First-principles data

According to DFT-r2SCAN, Y5RuSi2 (Pbam) has an average Bader charge of Y of 1.47 e, an average Bader charge of Ru of -2.75 e and an average Bader charge of Si of -2.29 e.
At the DFT-r2SCAN level, Mn7Fe3 (P2_1) shows an average Bader charge of Mn of 0.18 e and an average Bader charge of Fe of -0.42 e.
At the r2SCAN+U level, Cs4LiPu3O12 (I4/m) shows an average Bader charge of Cs of 0.85 e, an average Bader charge of Li of 0.95 e, an average Bader charge of Pu of 2.70 e and an average Bader charge of O of -1.04 e.
At the r2SCAN+rVV10 level, PuI2Cl6 (C2/c) shows an average Bader charge of Pu of 2.23 e, an average Bader charge of I of 0.40 e and an average Bader charge of Cl of -0.50 e.